Computed values

According to MACE-MPA-0 (machine-learned potential), MnPdNi₄ (P4mm, No. 99) has a polycrystalline shear modulus in the Voigt-Reuss-Hill approximation of 67.94 GPa, a VRH-averaged elastic modulus E of 179.3 GPa, an elastic stiffness c11 of 261.4 GPa, an elastic stiffness c12 of 70.54 GPa, an elastic stiffness c13 of 156.5 GPa and an elastic stiffness c33 of 212.4 GPa.
According to PET-OMat-S (machine-learned potential), TaNbPd6 (P-6m2) has an isotropic aggregate VS of 2.598 km/s and a Debye temperature derived from elastic moduli of 346.9 K.
According to HSE12, a substitutional Zr impurity at the U site in UWB₄ (Cmmm, No. 65) (1/4 substitution) (remark: doubtful) has a total magnetization of the cell of 5.396 μ_B.
According to mBEEF, Nb₈Mn₃Fe₅ (Pm3̄m, No. 221) (remark: doubtful: it includes the strain energy of another functional's geometry) has an enthalpy of mixing ΔH_mix from the Pm3̄m end members NbMn and NbFe of 14.08 meV/atom.
At the DFT (PBEsol) level, a substitutional Au impurity at the Ca site in davemaoite (calcium metasilicate) (Pm3̄m, No. 221) (1/8 substitution) (remark: doubtful: the moment doesn't fit the electron count, so bands are partly filled on this k-mesh) shows a total magnetization of the cell of 0.672 μ_B and a maximum local spin moment of 0.265 μ_B.
According to evGW0@r²SCAN, PbCO₂Cl (C2/m, No. 12) has a calculated maximum bandgap in the neighbourhood of the Fermi energy of 5.469 eV and a calculated E_gap (HOMO-LUMO) of 5.469 eV.
According to SevenNet-0 (machine-learned potential), CrRu₃ (P6₃/mmc, No. 194) has an atomic volume of 13.5 Å3/atom.
At the HSE06 hybrid DFT level, a substitutional Zn impurity at the Al site in ordered Sc₀.₂₅In₀.₅Al₀.₂₅N (P2/m, No. 10) (1/4 substitution) (remark: doubtful: it includes the strain energy of another functional's geometry) shows a substitutional energy of 3.78 eV.
At the AM05 level, CdGePAs (I2₁2₁2₁, No. 24) (remark: doubtful: it includes the strain energy of another functional's geometry) shows a formation energy of -0.07 eV per atom.
According to HSEsol, a neutral Ca-on-Se antisite (next to 3 Ca, 2 Sr and 1 Y) in SrCa2YSe4 (P2/m) (32-atom cell) has a DOS within ~0.4 eV of EF of 0.345 states/eV per atom.
At the DFT (PBEsol) level, a substitutional vanadium impurity at the Ta site (8-fold site) in Ta₄Al₃ (P6/mmm, No. 191) (1/16 substitution) shows a substitutional energy of -0.03 eV.
According to BEEF-vdW, a substitutional Ga impurity at the B site in Nb₂RuB₂ (P4/mnc, No. 128) (1/16 substitution) has a DOS within ~0.4 eV of EF of 0.572 states/eV per atom.
At the DFT (PBEsol) level, a substitutional S impurity at the Sb site in ordered CaAuP₀.₅Sb₀.₅ (P3m1, No. 156) (1/9 substitution) (remark: doubtful) shows a substitutional energy of -0.29 eV.
According to DFT-LDA, the CoPt₃Ni₂ (1 0 0) surface (C2/m, No. 12) (6.5-Å-thick slab) has a magnetization M of 0.75 μB/atom.
At the r2SCAN meta-GGA level, a neutral native Sn interstitial in NiSn₂ (Fm3̄m, No. 225) (in the tin-rich limit, using a cell of 24 atoms) (remark: doubtful) shows an E_form of 4.32 eV.
According to rSCAN, SrPtAl2Si (Fmm2) has a DOS within ~0.4 eV of EF of 0.321 states/eV per atom.